Calculated properties

Q: What does DD-r2SCAN give for a substitutional selenium atom in diamond cubic silicon (space group Fd-3m, no. 227) (total spin moment of 1 μB in the +1 charge state and 0 μB in the 0 charge state) (remark: from an extrapolated curve; such barriers missed their lab check, and real ones can be far lower)?
A: The classical capture barrier from the configuration-coordinate curves (electron capture at charge +1) is 1.41 eV.

Task: estimate the HISS result for a native silicon interstitial in β-silicon nitride (total spin moment of 0 μB in the 0 charge state and 1 μB in the -1 charge state) (remark: the spin is unsure; a lower electronic state was found; one vibration describes it poorly; from an extrapolated curve; such barriers missed their lab check, and real ones can be far lower).
Answer: classical capture barrier from the configuration-coordinate curves (electron capture at charge 0) 0.04 eV

Q: What does r²SCAN give for a niobium atom occupying a hafnium lattice site next to a vacant oxygen site in monoclinic hafnium oxide (4-coordinate O site, mean O–Hf bond length 2.20 Å, spin-only moments 0 μB (charge +1) and 1 μB (charge 0)) (remark: such barriers missed their lab check, and real ones can be far lower)?
A: The classical capture barrier from the configuration-coordinate curves (electron capture at charge +1) is 0.14 eV and the Marcus capture barrier (electron capture at charge +1) is 0.12 eV.

Task: estimate the HISS result for a gold atom occupying a gallium lattice site in IGZO (InGaZnO4) (space group P2/m, no. 10) (cation-ordered structure, total magnetic moment 0 μB for q = 0 and 1 μB for q = -1) (remark: such barriers missed their lab check, and real ones can be far lower).
Answer: classical capture barrier from the configuration-coordinate curves (electron capture at charge 0) 0.04 eV, Marcus capture barrier (electron capture at charge 0) 0.03 eV, classical capture barrier from the configuration-coordinate curves (hole capture at charge -1) 0.81 eV and Marcus capture barrier (hole capture at charge -1) 0.42 eV

Q: What does r²SCAN give for a vacant carbon site in 4H-silicon carbide (at the k site of the C sublattice, magnetization 1 μB (charge state +1) and 0 μB (charge state 0), metastable geometry in charge state 0) (remark: a lower electronic state was found; such barriers missed their lab check, and real ones can be far lower)?
A: The classical capture barrier from the configuration-coordinate curves (electron capture at charge +1) is 0.18 eV, the Marcus capture barrier (electron capture at charge +1) is 0.10 eV and the Marcus capture barrier (hole capture at charge 0) is 0.25 eV.

Q: What does HSE06 give for the tungsten interstitial in hexagonal gallium nitride (M_tot = 0 μ_B at q = +4, M_tot = 1 μ_B at q = +3, metastable state at q = +4) (remark: such barriers missed their lab check, and real ones can be far lower)?
A: The classical capture barrier from the configuration-coordinate curves (electron capture at charge +4) is 1.51 eV, the Marcus capture barrier (electron capture at charge +4) is 1.05 eV, the classical capture barrier from the configuration-coordinate curves (hole capture at charge +3) is 0.03 eV and the Marcus capture barrier (hole capture at charge +3) is 0.02 eV.

Q: What does r²SCAN give for N on O's site in alpha-quartz SiO2 (space group P3221) (net spin 1 μB at charge 0 and 0 μB at charge -1) (remark: such barriers missed their lab check, and real ones can be far lower)?
A: The classical capture barrier from the configuration-coordinate curves (electron capture at charge 0) is 1.10 eV, the Marcus capture barrier (electron capture at charge 0) is 1.18 eV and the Marcus capture barrier (hole capture at charge -1) is 0.53 eV.